Task: estimate the DFT-r2SCAN result for Zn$_{32}$SiTe$_{31}$ [No. 115].
Answer: shear modulus G 22 GPa and modulus of elasticity 56 GPa

Task: estimate the r²SCAN+rVV10 result for SrPbCdF6 [P-3m1].
Answer: shear modulus G 28 GPa and modulus of elasticity 77 GPa

Q: What does r²SCAN+rVV10 give for GdCu$_{16}$Cd$_{8}$Sn$_{7}$Te$_{23}$S$_{8}$I [No. 1]?
A: The shear modulus G is 19 GPa and the modulus of elasticity is 52 GPa.

Q: What does DFT-r2SCAN give for AcSCl [No. 216]?
A: The shear modulus G is 23 GPa and the modulus of elasticity is 62 GPa.

Task: estimate the DFT-r2SCAN result for Ba$_{3}$La$_{2}$GeS$_{4}$ [No. 8].
Answer: shear modulus G 29 GPa and modulus of elasticity 73 GPa

Task: estimate the DFT-PBEsol result for Tl$_{2}$Mg$_{2}$S$_{3}$ [No. 166].
Answer: shear modulus G 16 GPa and modulus of elasticity 40 GPa

Task: estimate the r²SCAN+rVV10 result for Li$_{2}$SnTe$_{3}$ [No. 12].
Answer: shear modulus G 19 GPa and modulus of elasticity 46 GPa

Task: estimate the DFT-r2SCAN result for zinc-blende calcium telluride.
Answer: shear modulus G 4 GPa and modulus of elasticity 12 GPa

Q: What does DFT-PBEsol give for Ta$_{8}$Pt$_{2}$C$_{7}$ [No. 164]?
A: The shear modulus G is 138 GPa and the modulus of elasticity is 361 GPa.

Task: estimate the DFT-r2SCAN result for Sc$_{6}$Sb$_{3}$N$_{5}$ [No. 164].
Answer: shear modulus G 51 GPa and modulus of elasticity 135 GPa

Task: estimate the DFT-r2SCAN result for Sr$_{6}$ScAl(BO$_{3}$)$_{6}$ [No. 148].
Answer: shear modulus G 55 GPa and modulus of elasticity 139 GPa

Task: estimate the DFT-r2SCAN result for Sc$_{2}$ZrNi$_{2}$ [No. 12].
Answer: shear modulus G 29 GPa and modulus of elasticity 79 GPa

Q: What does DFT-r2SCAN give for NaY$_{11}$C$_{6}$ [No. 156]?
A: The shear modulus G is 25 GPa and the modulus of elasticity is 66 GPa.

Q: What does DFT (LDA) give for YTh$_{5}$ [No. 164]?
A: The shear modulus G is 42 GPa and the modulus of elasticity is 103 GPa.

Q: What does r²SCAN+rVV10 give for Ac$_{3}$TlO [No. 221]?
A: The shear modulus G is 31.5 GPa and the modulus of elasticity is 80.5 GPa.

Task: estimate the DFT-r2SCAN result for LaNi$_{2}$Rh$_{3}$ [No. 191].
Answer: shear modulus G 74 GPa and modulus of elasticity 194 GPa

Q: What does DFT-r2SCAN give for Ti$_{3}$C$_{2}$Sb [No. 194]?
A: The shear modulus G is 96 GPa and the modulus of elasticity is 242 GPa.

Task: estimate the r²SCAN+rVV10 result for Na$_{2}$Au [No. 140].
Answer: shear modulus G 13 GPa and modulus of elasticity 34 GPa

Q: What does r²SCAN+rVV10 give for Ca$_{2}$Sc$_{2}$O$_{5}$ [No. 164]?
A: The shear modulus G is 52 GPa and the modulus of elasticity is 137 GPa.

Q: What does DFT-r2SCAN give for Th$_{3}$As$_{5}$S [No. 14]?
A: The shear modulus G is 47 GPa and the modulus of elasticity is 119 GPa.

Q: What does DFT-r2SCAN give for YSbSi2As8Te6 [P-1]?
A: The shear modulus G is 8 GPa and the modulus of elasticity is 22 GPa.

Q: What does DFT-r2SCAN give for Li$_{10}$Mg$_{3}$Zn$_{7}$N$_{10}$ [No. 31]?
A: The shear modulus G is 93 GPa and the modulus of elasticity is 221 GPa.

Task: estimate the DFT-r2SCAN result for AcAl$_{2}$ [No. 227].
Answer: shear modulus G 45 GPa and modulus of elasticity 108 GPa

Task: estimate the r²SCAN+U+rVV10 result for GdTi14Ge16TaO48 [R3].
Answer: shear modulus G 28 GPa and modulus of elasticity 70 GPa